First-principles data

formula	space group	case	measured	method	result
WCo4Pt	No. 216	-	-	MACE-MPA-0 (machine-learned potential)	volume 12.1 Å^3/atom
1T-NbS2	-	under 1.5 GPa pressure	NbS2 (phase not stated) at ambient pressure: band gap = 0 eV (a metal, no gap)	LDA	calculated band gap 0.00 eV